## TiVF6 in P312, transition: Curie
r2SCAN linear response, mean field results
MFA Curie temperature from linear-response Jij: 111 K

## NaSrFe2O6 in Fm-3m, transition: Curie
r2SCAN linear response results
MFA Curie temperature from linear-response Jij: 951 K
paramagnetic Curie temperature θp from linear-response theory: 951 K
spin-wave bandwidth (linear response): 245 meV

## Na2Mn4CdP4 in Pmm2, transition: Curie
r2SCAN linear response, mean field results
MFA Curie temperature from linear-response Jij: 1179 K